First-principles data

| crystal | method | ν of the strongest IR band [cm^-1] | integrated IR intensity (strongest peak) [km/mol] | sum of IR intensities [km/mol] | highest polar longitudinal optical phonon frequency [cm^-1] |
|---|---|---|---|---|---|
| α-cobalt orthosilicate | r²SCAN+U and HSE06 | 866 | 742 | 4183 | 1034 |